Computed values

Compound & Space group & Case & Theory & Result \\
\hline
Pt2AgZn2 & - & (100) film, about 7 Å thick (on the ordered crystal's own axes), with Ni for the outermost Pt & GGA-PBEsol & mean distance to the nearest neighbour 2.469 Å; height between the outermost atoms 6.286 Å; distance from a replaced site to the nearest atom of the rest of the film 2.395 Å \\
CoNi2Al4 & C2/m & (100) surface, 13.1 Å film & r²SCAN & mean distance to the nearest neighbour 2.406 Å; distance between the film's outermost nuclei 12.14 Å; shortest distance between two atoms 2.362 Å \\
ScZrNi$_2$ & #225 & (110) slab, 4.5-Å-thick slab & r²SCAN & mean distance to the nearest neighbour 2.505 Å; distance between the film's outermost nuclei 2.580 Å; shortest distance between two atoms 2.501 Å \\
ScAgGe & P-6m2 & (11-20) surface, 10.8 Å film & r²SCAN & mean distance to the nearest neighbour 2.680 Å; distance between the film's outermost nuclei 9.049 Å; shortest distance between two atoms 2.540 Å \\
MoCo$_3$Ni$_4$ & #139 & (100) slab, 6.9-Å-thick slab & r²SCAN & mean distance to the nearest neighbour 2.422 Å; distance between the film's outermost nuclei 5.632 Å; shortest distance between two atoms 2.403 Å \\
BaLaAu4 & I-4m2 & (100) surface, 6.3 Å film & r²SCAN & mean distance to the nearest neighbour 2.889 Å; distance between the film's outermost nuclei 4.954 Å; shortest distance between two atoms 2.730 Å \\
Sc$_2$Pt$_5$Zn & - & (100)-oriented slab, roughly 8 angstroms thick, using the ordered phase's crystallographic axes, outermost platinum atoms replaced by rhodium & GGA-PBEsol & mean distance to the nearest neighbour 2.610 Å; height between the outermost atoms 7.589 Å; distance from a replaced site to the nearest atom of the rest of the film 2.499 Å \\
ZrCoSi & #62 & (100) slab, 12.8-Å-thick slab & r²SCAN & mean distance to the nearest neighbour 2.402 Å; distance between the film's outermost nuclei 12.31 Å; shortest distance between two atoms 2.183 Å \\
ScFe$_4$Si$_2$ & #136 & (001) slab, 7.4-Å-thick slab & GGA-PBEsol & mean distance to the nearest neighbour 2.364 Å; distance between the film's outermost nuclei 5.848 Å; shortest distance between two atoms 2.290 Å \\
Y$_3$NiIn$_5$ & - & (10$\bar{1}$0)-oriented slab, roughly 13 angstroms thick, using the ordered phase's crystallographic axes, outermost indium atoms replaced by gallium & GGA-PBEsol & mean distance to the nearest neighbour 2.813 Å; height between the outermost atoms 10.89 Å; distance from a replaced site to the nearest atom of the rest of the film 2.833 Å \\
Hf$_2$Ni$_2$Sn & #136 & (100) slab, 3.5-Å-thick slab & r²SCAN & mean distance to the nearest neighbour 2.547 Å; distance between the film's outermost nuclei 1.844 Å; shortest distance between two atoms 2.496 Å \\
CaIrP & P213 & (001) surface, 12.3 Å film & r²SCAN & mean distance to the nearest neighbour 2.476 Å; distance between the film's outermost nuclei 11.38 Å; shortest distance between two atoms 2.206 Å \\